DFT results

MgFeAs in P-62m by r²SCAN → crystal density 5.42 g/cm3, cohesive energy of the solid 3.36 eV per atom, density of states at the Fermi level 0.109 per eV per atom
CuNi2Pd3Te4 in Cm, NSP calculation by r²SCAN → crystal density 9.03 g/cm3, cohesive energy of the solid 3.68 eV per atom, density of states at the Fermi level 0.52 per eV per atom
InTaS2 in P63/mmc by r2SCAN+rVV10 → crystal density 7.44 g/cm3, formation energy ΔE_cp relative to the most competing phases 41 meV/atom, cohesive energy of the solid 5.27 eV per atom, density of states at the Fermi level 0.36 per eV per atom
Th3N4 in R-3m by GGA-PBE → crystal density 10.47 g/cm3, cohesive energy of the solid 7.30 eV per atom [experiment: density = 10.5 g/cm³ (rhombohedral, theoretical density)]
Pb2(SO4)F2 in C2/c by GGA-PBE → crystal density 6.67 g/cm3, formation energy ΔE_cp relative to the most competing phases 6 meV/atom, cohesive energy of the solid 4.39 eV per atom [experiment: density = 6.96 g/cm³ (grandreefite, single crystal, calculated from X-ray cell)]
EuMg2Sb2 in P-3m1 by GGA-PBE → crystal density 4.97 g/cm3, cohesive energy of the solid 2.81 eV per atom, density of states at the Fermi level 0.16 per eV per atom
TiBO3 in C2/c by r2SCAN+U+rVV10 → crystal density 3.76 g/cm3, formation energy ΔE_cp relative to the most competing phases -77 meV/atom
LiCu3Se3 in C2/m by r2SCAN+rVV10 → crystal density 5.54 g/cm3, cohesive energy of the solid 3.57 eV per atom, density of states at the Fermi level 0.466 per eV per atom
RbCrF4 in P4/mbm by r2SCAN+U → crystal density 3.97 g/cm3
RbTaS3 in P63mc by r²SCAN → crystal density 4.48 g/cm3, formation energy ΔE_cp relative to the most competing phases 23 meV/atom, cohesive energy of the solid 4.80 eV per atom
HfZrO2S2 in R3m by r2SCAN+rVV10 → crystal density 6.09 g/cm3, formation energy ΔE_cp relative to the most competing phases 67 meV/atom, cohesive energy of the solid 6.87 eV per atom
K2FeO4 in Pnma by r2SCAN+U → crystal density 2.89 g/cm3, formation energy ΔE_cp relative to the most competing phases 73 meV/atom [experiment: density = 2.829 g/cm³]
Cs2AgTcCl6 in Fm-3m by r2SCAN+rVV10 → crystal density 4.27 g/cm3, formation energy ΔE_cp relative to the most competing phases 86 meV/atom, cohesive energy of the solid 3.45 eV per atom
ZrNb5Ru4 in P2/m, NSP calculation by r²SCAN → crystal density 9.70 g/cm3, cohesive energy of the solid 6.65 eV per atom, density of states at the Fermi level 0.494 per eV per atom
Li2UF7 in R3m by r²SCAN → crystal density 3.22 g/cm3, formation energy ΔE_cp relative to the most competing phases 97 meV/atom, cohesive energy of the solid 4.96 eV per atom
HfVMn2 in Fm-3m by GGA-PBEsol → crystal density 10.63 g/cm3, density of states at the Fermi level 0.69 per eV per atom
Mg2IrH7 in R-3m by r²SCAN → crystal density 4.07 g/cm3, cohesive energy of the solid 3.07 eV per atom
SrCu2GeS4 in I-42m by r²SCAN → crystal density 4.23 g/cm3, formation energy ΔE_cp relative to the most competing phases 47 meV/atom, cohesive energy of the solid 4.06 eV per atom [experiment: SrCu2GeS4 (trigonal): density = 4 g/cm³ (directly measured density)]
Co8PdPt in P4/m by r²SCAN → crystal density 10.87 g/cm3, cohesive energy of the solid 4.74 eV per atom, density of states at the Fermi level 0.889 per eV per atom
cubic CsSnBr3 in Pm-3m by r²SCAN → crystal density 4.13 g/cm3, formation energy ΔE_cp relative to the most competing phases -4 meV/atom, cohesive energy of the solid 2.94 eV per atom
Gd2OsO7 in P21 by r²SCAN → crystal density 6.73 g/cm3, cohesive energy of the solid 5.93 eV per atom
Ba2BC2N2(CN) in R3m by GGA-PBEsol → crystal density 3.74 g/cm3
Ag2ZnGeTe4 in I-4 by r2SCAN+rVV10 → crystal density 5.98 g/cm3, formation energy ΔE_cp relative to the most competing phases -1 meV/atom, cohesive energy of the solid 2.94 eV per atom
LiYCo2Ni2 in Imm2 by r²SCAN → crystal density 6.60 g/cm3, formation energy ΔE_cp relative to the most competing phases 61 meV/atom, cohesive energy of the solid 4.20 eV per atom, density of states at the Fermi level 0.54 per eV per atom